FeRuSi$_4$ [P4/mmm, no. 123] (periodic 1/1 multilayer) was studied in GGA-PBEsol, where its formation energy equals -0.46 eV/atom. Within HSE06, Sn$_2$CdGeSeSTe$_2$ [Pm, no. 6] (periodic 2/2 multilayer) is found to have a density of states within about 0.4 eV of the Fermi level of 0.101 states/eV per atom. Within PET-OMat-S+D3(BJ) (machine-learned potential), TiBrClI$_2$ [Cmmm, no. 65] (periodic 1/1 multilayer) is found to have a shear modulus (Hill average) of 10.20 GPa, a Young's modulus (Hill average) of 25.22 GPa and a Poisson's ratio (Hill average) of 0.236. NbTaCo3Ag [R3m] was studied in r²SCAN, where its density of states within about 0.4 eV of the Fermi level equals 1.336 states/eV per atom. Within MACE-MPA-0 (machine-learned potential), Zr$_2$Ti$_2$IrCu [Pmm2, no. 25] (periodic 2/2 multilayer) is found to have a shear modulus (Hill average) of 34.80 GPa, a Young's modulus (Hill average) of 95.75 GPa, a Poisson's ratio (Hill average) of 0.376, a longitudinal speed of sound in a polycrystal of 4.557 km/s, a transverse speed of sound in a polycrystal of 2.034 km/s and an elastic Debye temperature of 262.9 K. Ga$_2$AsP [Pca2$_1$, no. 29] (periodic 2/2 multilayer) was studied in HSE03, where its electron effective mass equals 0.17 m_e. Within GGA-PBEsol, Mn2CoRhZn4 [P4/mmm, No. 123] (1 + 1 superlattice) is found to have a volume of 12.8 Å³/atom. Within HSE06, CdHgSeS [R3m, no. 160] (periodic 1/1 multilayer) is found to have a formation energy of -0.32 eV/atom. A15 Nb$_3$Pt [Pm$\bar{3}$n, no. 223] was studied in r²SCAN, where its density of states within about 0.4 eV of the Fermi level equals 1.068 states/eV per atom. Within RPA@r²SCAN, Mo$_2$IrCo [P4/mmm, no. 123] is found to have a formation energy of -0.10 eV/atom. ZrTaC$_2$ [R$\bar{3}$m, no. 166] (periodic 1/1 multilayer) was studied in HSE06, where its bulk modulus equals 294 GPa. Within GGA-PBEsol, Ba2CPNBr2 [Cm] is found to have a formation energy of -1.32 eV/atom.